First-principles data

Pd6In2B (space group Fm-3m, cubic) by PBEsol -> compression modulus 175 GPa